Simulation summary

HSE06-D3(BJ)//r²SCAN+rVV10 predicts that the reaction O-H* + HfCpCl3 → O-HfCl3* + CpH (HfCpCl3 = trichloro(cyclopentadienyl)hafnium) at a full inhibitor layer of aniline (bound by aniline + OH* → C6H6N* + H2O; 4.2 per nm²) on amorphous HfO2 surface bearing 6.7 OH groups per nm² (in-plane cell area 1.19 nm²) (remark: not checked against measurements; a surface atom is drawn up, over an unknown barrier; from a constrained structure, not a true saddle; one patch of a glass that a learned potential made; the inhibitors move aside, over an unknown barrier) has a TS energy relative to separated reactants of 3.22 eV, an activation energy from the adsorbed state of 3.93 eV and an inhibitor-induced shift in transition-state energy (inhibited minus uninhibited surface, each at its best site) of 4.53 eV.
rev-vdW-DF2//r²SCAN+rVV10 gives the reaction [C4H10O3P]* + Ru(tmm)(CO)3 → [C4H10O3P]Ru(tmm)(CO)2* + CO (Ru(tmm)(CO)3 = tricarbonyl(trimethylenemethane)ruthenium) at a full inhibitor layer of butylphosphonic acid (bound by BuPO3H2 → PC4H10O3* + H*; 2.8 per nm²) on wurtzite CoO(0001) with 5.7 bridging OH per nm² (a model of cobalt's native oxide) (1.40 nm² cell) (remark: not checked against measurements; an unconfirmed saddle; this method nearly closes the oxide's gap) a TS energy relative to separated reactants of 1.33 eV and an activation energy from the adsorbed state of 1.85 eV.
r²SCAN+rVV10 gives the reaction CoCp2 → Co(C5H5)* + C5H5* (CoCp2 = bis(cyclopentadienyl)cobalt) at a full inhibitor layer of bis(dimethylamino)dimethylsilane (bound by SiMe2(NMe2)2 → SiC6H17N2* + ½ H2; 1.9 per nm²) on clean ruthenium (0001) surface (in-plane cell area 1.57 nm²) (remark: not checked against measurements; from a constrained structure, not a true saddle; the inhibitors move aside, over an unknown barrier) a TS energy relative to separated reactants of -0.09 eV, an activation energy from the adsorbed state of 0.65 eV and an inhibitor-induced shift in transition-state energy (inhibited minus uninhibited surface, each at its best site) of 1.46 eV.
HSE06-D3(BJ)//r²SCAN+rVV10 gives the reaction O-H* + Cu(hfac)2 → O-Cu(hfac)* + Hhfac (Cu(hfac)2 = bis(hexafluoroacetylacetonato)copper) at a full inhibitor layer of (dimethylamino)trimethylsilane (bound by SiMe3(NMe2) + H* → SiC3H9* + C2H7N; 2.8 per nm²) on amorphous SiO2 surface bearing 4.1 OH groups per nm² (in-plane cell area 1.45 nm²) (remark: not checked against measurements; one patch of a glass that a learned potential made; the slab has a lower form) a TS energy relative to separated reactants of 1.66 eV, an inhibitor-induced shift in transition-state energy (inhibited minus uninhibited surface, each at its best site) of 2.00 eV, a ΔE, separated reactants → adsorbed products of 1.48 eV and an E(separated products) − E(separated reactants) of 0.72 eV.
optB88-vdW//r²SCAN+rVV10 predicts that the reaction [C6H5O]* + MoCl5 → Cl* + [C6H5O]MoCl4 at a full inhibitor layer of phenol (bound by phenol → C6H5O* + H*; 1.7 per nm²) on amorphous Si3N4 with 4.3 NH2 and 4.3 NH per nm² (1.16 nm² cell) (remark: not checked against measurements; from a constrained structure, not a true saddle; its edge-sharing tetrahedra may be unusually reactive; one patch of a glass that a learned potential made; the slab has a lower form) has a TS energy relative to separated reactants of 0.26 eV and an activation energy from the adsorbed state of 1.96 eV.
r²SCAN+rVV10 predicts that the reaction LaCp3 → C15H14La* + H* (by C-H scission; LaCp3 = tris(cyclopentadienyl)lanthanum) at a full inhibitor layer of aniline (bound by aniline → C6H6N* + ½ H2; 2.7 per nm²), less one molecule per cell, on clean tungsten (110) surface (in-plane cell area 1.48 nm²) (remark: not checked against measurements) has a TS energy relative to separated reactants of -1.45 eV, an activation energy from the adsorbed state of 0.50 eV, an inhibitor-induced shift in transition-state energy (inhibited minus uninhibited surface, each at its best site) of 2.04 eV and a ΔE, separated reactants → adsorbed products of -2.47 eV.
rev-vdW-DF2//r²SCAN+rVV10 predicts that the reaction HfCl4 → HfCl3* + Cl* at a full inhibitor layer of phenol (bound by phenol → C6H5O* + ½ H2; 4.7 per nm²), less one molecule per cell, on bare Cu(111) (1.48 nm² cell) (remark: not checked against measurements; from a constrained structure, not a true saddle; the inhibitors move aside, over an unknown barrier) has a TS energy relative to separated reactants of 0.12 eV, an activation energy from the adsorbed state of 0.56 eV and an inhibitor-induced shift in transition-state energy (inhibited minus uninhibited surface, each at its best site) of 0.76 eV.
optB88-vdW//r²SCAN+rVV10 predicts that the reaction Mo(cht)(CO)3 → C10H7MoO3* + H* (by C-H scission, on the surface's metal atoms; Mo(cht)(CO)3 = tricarbonyl(cycloheptatriene)molybdenum) at a full inhibitor layer of acetylacetone (enol) (bound by Hacac → C5H7O2* + ½ H2; 3.4 per nm²) on clean TiN(100) (in-plane cell area 1.78 nm²) (remark: not checked against measurements; from a constrained structure, not a true saddle) has a TS energy relative to separated reactants of 4.35 eV and an inhibitor-induced shift in transition-state energy (inhibited minus uninhibited surface, each at its best site) of 4.80 eV.
ωB97M-V//r²SCAN+rVV10 gives the reaction O-H* + SiMe2Cl2 → O-SiMe2Cl* + HCl (SiMe2Cl2 = dichlorodimethylsilane) on amorphous Al2O3 surface bearing 7.2 OH groups per nm² (in-plane cell area 1.11 nm²) (remark: r2SCAN+rVV10 missed its lab check on barriers; a lower path may exist; an adduct forms first, over the path's highest saddle; one patch of a glass that a learned potential made; the slab has a lower form) a transition-state energy (relative to the separated reactants, after an earlier step) of -0.95 eV and a transition-state energy of an earlier step on adsorption (relative to the separated reactants) of -0.30 eV.
r²SCAN+rVV10 predicts that the reaction [C6H6N]* + Ru(tmm)(CO)3 → [C6H6N]Ru(tmm)(CO)2* + CO (Ru(tmm)(CO)3 = tricarbonyl(trimethylenemethane)ruthenium) at a full inhibitor layer of aniline (bound by aniline + OH* → C6H6N* + H2O; 4.3 per nm²) on amorphous InGaZnO4 with 6.9 OH per nm² (1.16 nm² cell) (remark: not checked against measurements; from a constrained structure, not a true saddle; one patch of a glass that a learned potential made; the slab has a lower form) has a TS energy relative to separated reactants of 3.41 eV and an activation energy from the adsorbed state of 4.00 eV.
HSE06-D3(BJ)//r²SCAN+rVV10 predicts that the reaction [C6H6N]* + HfCl4 → Cl* + [C6H6N]HfCl3 at a full inhibitor layer of aniline (bound by aniline + OH* → C6H6N* + H2O; 3.3 per nm²) on hydroxylated hexagonal La2O3(0001) slab with a surface OH concentration of 10.0 nm⁻² (in-plane cell area 1.20 nm²) (remark: not checked against measurements; from a constrained structure, not a true saddle; the constraint may raise the top; the products lie above the transition state; the slab has a lower form; the surface has many forms, and lower ones may exist) has a TS energy relative to separated reactants of -0.61 eV.
r²SCAN+rVV10 predicts that the reaction O-H* + Hf(NMe2)4 → O-Hf(NMe2)3* + HNMe2 (Hf(NMe2)4 = tetrakis(dimethylamido)hafnium) at a full inhibitor layer of bis(dimethylamino)dimethylsilane (bound by SiMe2(NMe2)2 + H* → SiC4H12N* + C2H7N; 1.9 per nm²) on disordered RuO2 layer on Ru(0001), with 3.8 OH per nm² (a model of ruthenium's native oxide) (1.57 nm² cell) (remark: not checked against measurements; one patch of a glass that a learned potential made; the top may be a constrained point on the way into the layer) has a TS energy relative to separated reactants of -0.42 eV and an inhibitor-induced shift in transition-state energy (inhibited minus uninhibited surface, each at its best site) of 2.91 eV.